compound & method & work of separation [J/m²] & shortest distance across [Å] & interface dipole [eV] \\
\hline
cubic KZnF3(100)/cubic PbS(100) stack & r²SCAN+rVV10 & 1.30 & 2.36 & 0.654 \\